Calculations on Ni$_3$Si$_4$(010) surface (#12) (slab thickness = 5.4 Å) with r²SCAN yield a WF of 4.92 eV.
Calculations on the (10-10) surface of PbSnSSe (R-3m) (4.8 Å film) with rMS-RPBEl (remark: doubtful: it includes the strain energy of another functional's geometry) yield a surface energy of 0.09 J m⁻².